Task: estimate the HSE06@PBE result for a sheet of molybdenum(IV) selenide (MoSe2) (double layer, interlayer rotation 180°, Se–Se eclipsed across the interface).
Answer: electron affinity 3.54 eV

Q: What does MACE-MPA-0 (machine-learned potential) give for Y2TaNbO8 (P1) (superlattice, 2/2 stacking)?
A: The energy of formation is -3.26 eV/atom.

Task: estimate the revPBE result for SiSe2 (I-42d).
Answer: mean electron mass 0.53 m_e

Task: estimate the SCAN result for Ti4Al2BiSb (Pmmm) (superlattice, 1/1 stacking).
Answer: density of states within about 0.4 eV of the Fermi level 0.722 states/eV per atom

Task: estimate the r2SCAN result for HfZrSnSiO8 (I-4m2) (superlattice, 1/1 stacking).
Answer: volume 12.0 Å³/atom

Q: What does r2SCAN give for ordered Sr0.5Ca0.5 (Pmmm) (superlattice, 3/3 stacking)?
A: The density of states within about 0.4 eV of the Fermi level is 1.066 states/eV per atom.

Q: What does rev-vdW-DF2 give for a sheet of WSe2 (two layers, parallel, Se over W) (remark: doubtful)?
A: The ionization energy is 5.26 eV.

Task: estimate the PBE result for Mg4SSe2Te (I-42m).
Answer: density 3.128 g/cm³, mean distance to the nearest neighbour 2.551 Å, lattice constant a 6.057 Å, lattice constant c 12.01 Å and mean distance from Mg to its 4 nearest neighbours 2.619 Å

Q: What does MACE-MPA-0 (machine-learned potential) give for BaSrZr2O6 (Pmma) (2 + 2 superlattice)?
A: The energy of formation is -3.37 eV/atom.

Q: What does HSE06 give for a sheet of SbBiSeTe2?
A: The calculated smallest direct gap is 1.452 eV.

Task: estimate the PBEsol result for ZrHfTiPdSi4 (Pm) (1 + 1 superlattice).
Answer: density of states within about 0.4 eV of the Fermi level 0.525 states/eV per atom

Q: What does SevenNet-l3i5 (machine-learned potential) give for Na6ZnAlSn (Cm) (1 + 1 superlattice)?
A: The energy of formation is -0.05 eV/atom.

Task: estimate the r2SCAN result for Zr2MoWGe4Si4 (Pmc21) (superlattice, 2/2 stacking).
Answer: density of states within about 0.4 eV of the Fermi level 0.336 states/eV per atom

Task: estimate the rev-vdW-DF2 result for a sheet of PbSb2Te4 (parallel-stacked bilayer, Te on top of Te).
Answer: lattice constant a 4.360 Å, mean distance to the nearest neighbour 3.097 Å, height between the outermost atoms 26.35 Å and spacing of the two layers' centres 15.09 Å

Task: estimate the r2SCAN result for Mg2CdZnSe2S2 (Cm) (superlattice, 4/4 stacking).
Answer: calculated band gap 1.08 eV

Q: What does optB88-vdW give for La2Pt4AlGeSi2 (P21/m) (superlattice, 2/2 stacking) (remark: doubtful: it includes the strain energy of another functional's geometry)?
A: The energy of formation is -1.03 eV/atom.

Q: What does LDA give for a sheet of ScBiSe2Te (two monolayers stacked with a 180° twist, tellurium above deeper-lying selenium)?
A: The work function is 6.39 eV.

Q: What does PBEsol+D3(BJ)+SOC give for a sheet of SnSSe (bilayer, 180° twist, Se on top of S)?
A: The calculated smallest direct gap is 0.983 eV.

Task: estimate the LDA result for ordered Hf0.5Ti0.5O2 (P2/c) (superlattice, 2/2 stacking).
Answer: mean distance from Ti to its 6 nearest neighbours 1.952 Å and mean distance from Hf to its 6 nearest neighbours 2.044 Å

Q: What does PBEsol give for ordered Sn0.25Ge0.75S (Pm)?
A: The lattice constant a is 3.906 Å, the lattice constant b is 7.700 Å, the lattice constant c is 5.511 Å, the density is 4.659 g/cm³, the mean distance to the nearest neighbour is 2.555 Å and the β of the conventional cell is 91.62 °.

Q: What does PBEsol give for Hg2MgZnS4 (P3m1) (superlattice, 2/2 stacking)?
A: The density is 5.560 g/cm³, the mean distance to the nearest neighbour is 2.428 Å, the lattice constant a is 4.019 Å, the lattice constant c is 26.44 Å, the mean distance from Zn to its 4 nearest neighbours is 2.388 Å and the mean distance from Mg to its 4 nearest neighbours is 2.443 Å.

Task: estimate the PBE+D3(BJ) result for a sheet of NbSe2 (two layers, turned 180°, Se over Nb).
Answer: density of states within about 0.2 eV of the Fermi level 0.891 states/eV per atom and binding energy of the two layers 0.542 J/m²

Q: What does r²SCAN+D3(BJ) give for a sheet of ordered In0.5Ga0.5S (double layer, 180° relative rotation, S facing a hollow of the other layer) (remark: doubtful)?
A: The electron affinity is 4.76 eV.

Task: estimate the PBE+rVV10L result for Li2Cu2TiS4 (I-42m) (superlattice, 1/1 stacking).
Answer: calculated band gap 1.44 eV